| crystal | symmetry | case | theory | remark | smallest-magnitude principal value of the ¹³C hyperfine tensor [MHz] | A(¹³C) principal value (second largest in magnitude) [MHz] | A(¹³C) principal value (largest in magnitude) [MHz] | core-polarization contribution to the ¹³C isotropic hyperfine coupling constant [MHz] |
|---|---|---|---|---|---|---|---|---|
| HfZrO4 | Pc | C on O's site next to F on O's site, polar orthorhombic phase, Hf and Zr in alternate (001) planes, charge -2, spin 1/2, on the O site with 1 Hf and 2 Zr at a mean 2.11 Å and the O site with 2 Hf and 2 Zr at a mean 2.19 Å, about C1 symmetry, nucleus: C with 2 Zr at 2.09 to 2.15 Å and 2 Hf at 2.12 to 2.14 Å, part of the defect, 4.67 Å from the atom with the most spin | DFT-HSE06 | - | -0.16 | 0.21 | -0.25 | 0.03 |
| cubic diamond (carbon) | - | substitutional B impurity neighboring a substitutional Be impurity, charge 0, spin 1/2, about Cs symmetry, nucleus: C with 4 C at 1.50 to 1.55 Å, 1.5 Å from the atom with the most spin, mean of 2 alike | DFT-HSE06 | probably depends on the cell's size | -1.67 | -9.98 | -10.7 | -1.77 |
| 3C-silicon carbide | F-43m | B substitutional on C neighboring the C vacancy, 3C polytype, charge 0, spin 1/2, about Cs symmetry, nucleus: C with 4 Si at 1.86 to 1.89 Å, 3.56 Å from the atom with the most spin, mean of 2 alike | DFT-HSE06 | - | 13.0 | 13.0 | 22.4 | -2.92 |